Simulation summary

compound & symmetry & case & functional & remark & result \\
\hline
Co2O16P5 & #13 & - & r²SCAN+U & - & single-crystal elastic constant C46 12.1 GPa \\
Na2NiPuO6 & P21/c & - & r²SCAN+U & - & hull distance 77 meV/atom; density ρ 6.45 g/cm³; formation energy per atom including spin-orbit coupling -2.022 eV atom⁻¹ \\
AlCr8Zr3 & #1 & - & r²SCAN & - & maximum spin moment within an atomic sphere 2.80 μB \\
Co2Cr3Ga2 & #160 & - & r²SCAN & - & ρλ along the worst axis 727 ×10⁻¹⁶ Ω m² \\
IrNb2Te6 & #12 & - & r²SCAN+rVV10 & - & L* 66; a* value 1; colour coordinate b* -5; C* 5 \\
CaYMg17 & R3m & - & r²SCAN & - & shear elastic modulus 27.5 GPa; E-modulus 66.5 GPa; negative ratio of transverse to axial strain 0.21; density ρ 1.94 g/cm³; bulk modulus 38.3 GPa; universal anisotropy index (5G_V/G_R + K_V/K_R − 6) 0.07 \\
GdLiOSe & #129 & - & HSE & - & calculated direct gap E_g^dir 3.56 eV \\
AuCu2Ge & #62 & - & r²SCAN & - & hyperbolic window width 0.00 eV; ⟨ε_2^inter⟩ (800–2500 nm) 53 \\
AuGa4La2Rh3 & #115 & - & r²SCAN & elastically unstable & density ρ 9.15 g/cm³ \\
SrPt4Ga2 & P42/mnm & - & r²SCAN & - & ratio of absorption cross-section to particle volume for a small sphere suspended in water at wavelengths of 400 to 700 nm 15 μm²/μm³; ratio of absorption cross-section to particle volume for a small sphere suspended in water at wavelengths of 700 to 1350 nm 5.1 μm²/μm³ \\
BiInSr4 & #59 & - & r²SCAN & - & V_zz at the In nucleus 2.53 ×10²¹ V/m²; electric field gradient asymmetry η at the indium nucleus 0.32; absolute value of eQV_zz/h at the indium nucleus 47.2 MHz; highest-frequency In NQR line 7.80 MHz; V_zz at the Bi nucleus 10.3 ×10²¹ V/m²; electric field gradient asymmetry η at the bismuth nucleus 0.30 \\
Hf2MoRu & #123 & 99Ru Mössbauer effect & r²SCAN & - & isomer shift (IS) at the Ru site relative to Ru metal -0.06 mm/s; nuclear quadrupole coupling constant of ruthenium 0.28 mm/s; V_zz at the Ru nucleus 3.58 ×10²¹ V/m²; electric field gradient asymmetry η at the ruthenium nucleus 0.00 \\